S3 Sn1 Sr1 [Cmcm] was studied in DFT (r2SCAN), where its first-neighbor distance r(Sn–S) equals 2.55 Å and its first-neighbor distance r(Sr–S) equals 2.95 Å. C$_{6}$H$_{18}$MgN$_{4}$O$_{12}$S$_{2}$ [P-1] was studied in r²SCAN+rVV10, where its first-neighbor distance r(H–O) equals 0.97 Å, its first-neighbor distance r(N–H) equals 1.02 Å, its first-neighbor distance r(H–C) equals 1.08 Å, its first-neighbor distance r(N–C) equals 1.33 Å, its C–C nearest-neighbor distance equals 1.39 Å and its first-neighbor distance r(O–S) equals 1.47 Å. Ni6 Sc2 Si1 [C2/m] was studied in DFT (r2SCAN), where its first-neighbor distance r(Ni–Si) equals 2.23 Å and its first-neighbor distance r(Sc–Ni) equals 2.65 Å. Within DFT (r2SCAN), Ca3NiPt8 [R-3m] is found to have a first-neighbor distance r(Ni–Pt) of 2.57 Å, a Pt–Pt nearest-neighbor distance of 2.68 Å and a first-neighbor distance r(Ca–Pt) of 3.02 Å. Ni2 Sb1 Se2 [P6$_{3}$/mmc] was studied in r²SCAN+rVV10, where its first-neighbor distance r(Ni–Se) equals 2.40 Å and its first-neighbor distance r(Ni–Sb) equals 2.55 Å. Within DFT (r2SCAN), LaAl3Ge2 [P63/mmc] is found to have a first-neighbor distance r(Al–Ge) of 2.60 Å, an Al–Al nearest-neighbor distance of 2.88 Å and a first-neighbor distance r(La–Ge) of 3.26 Å. Ca2 Np1 O6 V1 [P2$_{1}$/c] was studied in DFT (r2SCAN), where its first-neighbor distance r(V–O) equals 1.98 Å, its first-neighbor distance r(Np–O) equals 2.10 Å and its first-neighbor distance r(Ca–O) equals 2.33 Å. Within DFT (r2SCAN), Ag2 Cu1 F6 Ga1 [P2$_{1}$/c] is found to have a first-neighbor distance r(Ga–F) of 1.89 Å, a first-neighbor distance r(Cu–F) of 2.11 Å and a first-neighbor distance r(Ag–F) of 2.41 Å. Nb7Ga3 [C2/m] was studied in DFT (r2SCAN), where its first-neighbor distance r(Nb–Ga) equals 2.68 Å and its Nb–Nb nearest-neighbor distance equals 2.76 Å. Cr1 Li2 O3 [C2/c] was studied in r²SCAN+U, where its first-neighbor distance r(Cr–O) equals 1.74 Å and its first-neighbor distance r(Li–O) equals 1.96 Å. Within DFT (r2SCAN), MnRh5S8 [F-43m] is found to have a first-neighbor distance r(Rh–S) of 2.34 Å and a first-neighbor distance r(Mn–S) of 2.35 Å. C3 Nb5 Sc1 [C2/m] was studied in DFT (r2SCAN), where its first-neighbor distance r(Nb–C) equals 2.16 Å and its first-neighbor distance r(Sc–C) equals 2.21 Å. Al1 Ga1 Se3 Te1 Zn1 [P1] was studied in r²SCAN+rVV10, where its first-neighbor distance r(Al–Se) equals 2.40 Å, its first-neighbor distance r(Ga–Se) equals 2.42 Å, its first-neighbor distance r(Zn–Se) equals 2.46 Å and its first-neighbor distance r(Ga–Te) equals 2.60 Å. N1 S1 Sc2 [R-3m] was studied in DFT (r2SCAN), where its first-neighbor distance r(Sc–N) equals 2.28 Å and its first-neighbor distance r(Sc–S) equals 2.60 Å. Br1 H2 O2 Pu1 [P2$_{1}$/m] was studied in r²SCAN+U, where its first-neighbor distance r(O–H) equals 0.97 Å, its first-neighbor distance r(Pu–O) equals 2.41 Å and its first-neighbor distance r(H–Br) equals 2.64 Å. La3 Sn1 [I4/mmm] was studied in DFT (r2SCAN), where its La–La nearest-neighbor distance equals 3.51 Å and its first-neighbor distance r(La–Sn) equals 3.51 Å. Within r²SCAN+rVV10, Hg2 I6 Rb2 Th1 [C2/m] is found to have a first-neighbor distance r(Th–I) of 3.07 Å, a first-neighbor distance r(Rb–I) of 3.63 Å and a first-neighbor distance r(Hg–I) of 3.72 Å. Fe1 Ni1 Zn1 [I4mm] was studied in DFT (r2SCAN), where its first-neighbor distance r(Fe–Ni) equals 2.48 Å and its first-neighbor distance r(Ni–Zn) equals 2.52 Å. Within DFT (r2SCAN), C3 F1 Lu1 Na4 O9 [Cc] is found to have a first-neighbor distance r(C–O) of 1.25 Å, a first-neighbor distance r(Lu–F) of 2.14 Å, a first-neighbor distance r(Lu–O) of 2.21 Å, a first-neighbor distance r(Na–F) of 2.25 Å and a first-neighbor distance r(Na–O) of 2.25 Å. VMnAl [P3m1] was studied in DFT (r2SCAN), where its first-neighbor distance r(V–Mn) equals 2.54 Å and its first-neighbor distance r(Mn–Al) equals 2.61 Å. Within DFT (r2SCAN), Ag3 Cu1 O6 Rh2 [C2/m] is found to have a first-neighbor distance r(Cu–O) of 2.02 Å, a first-neighbor distance r(Rh–O) of 2.03 Å and a first-neighbor distance r(Ag–O) of 2.09 Å. HfNi6Ga [P4/mmm] was studied in DFT (r2SCAN), where its first-neighbor distance r(Ni–Ga) equals 2.48 Å, its Ni–Ni nearest-neighbor distance equals 2.48 Å and its first-neighbor distance r(Hf–Ni) equals 2.58 Å. Within DFT (r2SCAN), NbSn2 [Fddd] is found to have a Nb–Nb nearest-neighbor distance of 2.85 Å and a first-neighbor distance r(Nb–Sn) of 2.87 Å. Mg1 Pd7 Te2 [I4/mmm] was studied in DFT (r2SCAN), where its first-neighbor distance r(Pd–Te) equals 2.67 Å, its first-neighbor distance r(Mg–Pd) equals 2.78 Å and its Pd–Pd nearest-neighbor distance equals 2.78 Å. Cr4 Ir5 V1 [P4/mmm] was studied in DFT (r2SCAN), where its first-neighbor distance r(V–Ir) equals 2.63 Å and its first-neighbor distance r(Cr–Ir) equals 2.66 Å. Mg3 Pd2 Pt1 Zn3 [P-62m] was studied in DFT (r2SCAN), where its first-neighbor distance r(Mg–Pd) equals 2.65 Å, its first-neighbor distance r(Mg–Pt) equals 2.65 Å and its first-neighbor distance r(Pd–Zn) equals 2.77 Å. Al2 Mg2 Pt3 [R-3m] was studied in DFT (r2SCAN), where its first-neighbor distance r(Pt–Al) equals 2.54 Å and its first-neighbor distance r(Mg–Pt) equals 2.75 Å. Within r²SCAN+rVV10, C$_{19}$H$_{15}$NO$_{2}$ [P-1] is found to have a first-neighbor distance r(H–O) of 1.01 Å, a first-neighbor distance r(C–H) of 1.08 Å, a first-neighbor distance r(C–O) of 1.23 Å, a C–C nearest-neighbor distance of 1.38 Å and a first-neighbor distance r(C–N) of 1.40 Å. Within r²SCAN+rVV10, C$_{6}$H$_{16}$Cl$_{4}$N$_{2}$O$_{4}$Pd [P-1] is found to have a first-neighbor distance r(H–O) of 1.01 Å, a first-neighbor distance r(N–H) of 1.03 Å, a first-neighbor distance r(H–C) of 1.09 Å, a first-neighbor distance r(C–O) of 1.23 Å, a first-neighbor distance r(H–Cl) of 2.19 Å and a first-neighbor distance r(Pd–Cl) of 2.32 Å. Li2Pd4HgPb [R-3m] was studied in DFT (r2SCAN), where its first-neighbor distance r(Li–Pd) equals 2.71 Å, its first-neighbor distance r(Pd–Pb) equals 2.74 Å and its first-neighbor distance r(Pd–Hg) equals 2.76 Å. Ba1 In9 Zn2 [P6/mmm] was studied in DFT (r2SCAN), where its first-neighbor distance r(Zn–In) equals 2.66 Å and its first-neighbor distance r(Ba–In) equals 3.90 Å. Within DFT (r2SCAN), Ca1 Ge2 Mg2 Pd2 [R-3m] is found to have a first-neighbor distance r(Pd–Ge) of 2.52 Å, a first-neighbor distance r(Mg–Pd) of 2.72 Å and a first-neighbor distance r(Ca–Ge) of 3.21 Å.